| Crystal | Space group | Case | Theory | Remark | Result |
|---|---|---|---|---|---|
| Mn3GaN3 | Cm, #8 | - | DFT (r2SCAN) | - | largest atomic magnetic moment 3.50 μ_B; spontaneous magnetization 0.00 T; magnitude of the spin polarisation P at the Fermi energy 0.0 %; energy change from FM to the most stable non-FM ordering -295 meV per magnetic atom |
| K3Mn2AuO4 | P4/mmm, #123 | double counting: following, kelvin: 600 | PBEsol+DMFT at 600 K, paramagnetic | - | DMFT band gap in the paramagnetic phase 0.0 eV; largest screened local moment along one axis from paramagnetic DMFT 3.9 μ_B; largest equal-time local moment along one axis in DMFT 3.98 μ_B |
| CrCoB2 | Pnma, #62 | - | DFT (PBE) | - | incompressibility 244 GPa |
| RbFeO2 | Pna21, #33 | - | DFT (r2SCAN) | - | theoretical density 4.20 g/cm3; atomisation energy per atom 4.56 eV atom⁻¹ |
| V5As3 | Pnma, #62 | treated as non-magnetic | r2SCAN+rVV10 | - | V/N 14.0 Å³/atom |
| SiHBr3 | P63, #173 | - | HSE06+D3 | - | formation enthalpy -0.66 eV atom⁻¹ |
| Sm4MgNi2B6 | R-3m, #166 | - | DFT (r2SCAN) | - | V/N 15.2 Å³/atom |
| CdAs2Te2 | C2221 | - | DFT (r2SCAN) | - | net spin moment 0.00 μ_B/atom |
| RbFe2F6 | I41 | - | DFT (r2SCAN) | - | largest atomic magnetic moment 3.75 μ_B; spontaneous magnetization 0.00 T; magnitude of the spin polarisation P at the Fermi energy 0.0 %; energy change from FM to the most stable non-FM ordering -46 meV per magnetic atom |
| SmIrBi | P-62m, #189 | - | DFT (r2SCAN) | 4f moments left out | net spin moment 0.00 μ_B/atom |
| K3P | P63/mmc, #194 | - | a fit to the RPA's screening (on r2SCAN's bands) | - | inverse range of the dielectric screening 1.04 Å⁻¹ |
| K5CoO2S | P4/mmm, #123 | - | r2SCAN+rVV10 | - | formation enthalpy -1.25 eV atom⁻¹ |
| K2HfI6 | I4/m | - | hybrid DFT (HSE06) | - | computed E_g^dir 3.13 eV |
| Rb2NaAg2O4 | Cmcm, #63 | - | DFT (r2SCAN) | - | formation enthalpy -0.89 eV atom⁻¹ |
| KBiO2 | P3121 | - | DFT (r2SCAN) | - | computed E_g^dir 2.27 eV |
| MnCuAl | I4mm, #107 | - | DFT (r2SCAN) | - | computed electronic band gap 0.00 eV |
| TlCuF6 | R-3, #148 | - | DFT (r2SCAN) | - | net spin moment 0.00 μ_B/atom |
| CuMg4O5 | C2/m, #12 | - | r2SCAN+rVV10 | - | net spin moment 0.00 μ_B/atom |
| ordered Mg0.25Zn0.75Se | I-42m, #121 | - | an optimally tuned hybrid (PBE-based) | - | tuned short-range Hartree–Fock exchange fraction 36.5 %; position variance ⟨r²⟩ − ⟨r⟩² of the tuning Wannier function 2.88 Å² |
| Y4Hf3O12 | P-1, #2 | - | DFT (PBE) | - | net spin moment 0.00 μ_B/atom |
| Ti2WAl | P4/mmm, #123 | - | DFT (r2SCAN) | - | theoretical density 7.90 g/cm3; signed distance to the hull of all other phases (positive above) -17 meV atom⁻¹; atomisation energy per atom 5.53 eV atom⁻¹; density of states at the Fermi level 0.53 per eV per atom |
| ordered Cs0.5Li1.5S | C2/m, #12 | - | DFT (r2SCAN) | - | theoretical density 2.74 g/cm3; signed distance to the hull of all other phases (positive above) 24 meV atom⁻¹; atomisation energy per atom 3.31 eV atom⁻¹ |
| MoNiP | Pnma, #62 | - | DFT (r2SCAN) | - | shear modulus 77 GPa; Young's modulus E 209 GPa |
| LaNi2Sb2 | I4/mmm | - | DFT (r2SCAN) | - | theoretical density 8.05 g/cm3; signed distance to the hull of all other phases (positive above) 45 meV atom⁻¹; atomisation energy per atom 4.36 eV atom⁻¹; density of states at the Fermi level 0.40 per eV per atom |